Calculated properties

1. AgCu₄Sr (Cmmm): r2SCAN meta-GGA permittivity at 633 nm (ε1) -9.8, permittivity at 633 nm (ε2) 9.1
2. V₃TeI₄Br₃ (P1): HSE06 hybrid DFT theoretical band gap 1.51 eV